Formula; Space group; Theory; Result
scheelite-type sodium lanthanum double tungstate; I4̄, #82; r2SCAN; "elastic constant (C11) 125 GPa; elastic constant (C12) 60.5 GPa; elastic constant (C13) 41.7 GPa; elastic constant (C33) 111 GPa; elastic constant (C44) 24.7 GPa; elastic constant (C66) 40.8 GPa"
LaPdAg₂In₄; R3̄m, #166; r2SCAN; energy of formation -0.38 eV/atom